Crystal & Space group & System & Functional & Remark & Result \\
\hline
B8 barium oxide & - & (11$\bar{2}$0) surface plane, 15.0 Å film & HSE & - & avg. NN distance r$_{NN}$ 2.596 Å; extent of the slab's atomic coordinates along the surface normal 13.32 Å; minimum nearest-neighbour distance 2.500 Å \\
Y2RuIr3Ga4 & P-4m2 & neutral Ga vacancy (site 2 of 3), 30-atom cell, from the pure elements & LDA & doubtful: it includes the strain energy of another functional's geometry & ΔE$_{f}$ 1.8 eV \\
MgAu$_{2}$Sn & Fm$\bar{3}$m & (110) surface plane, 7.1 Å film & r²SCAN & - & WF 4.4 eV \\
NbV5W4 & P4/mmm & (110) surface, 8.6 Å film & MS-B86bl & - & density of electronic states g(E) within roughly 0.2 eV on either side of the Fermi level 1.004 states/eV per atom \\